compound	space group	theory	imaginary dielectric function ε_2 (interband only) at 0.5 eV	imaginary dielectric function ε_2 (interband only) at 0.75 eV	imaginary dielectric function ε_2 (interband only) at 1 eV	imaginary dielectric function ε_2 (interband only) at 1.25 eV	imaginary dielectric function ε_2 (interband only) at 1.5 eV	imaginary dielectric function ε_2 (interband only) at 2 eV
hexagonal LaMg3Zn3	P63/m, hexagonal	r2SCAN	100	66	53	42	38	23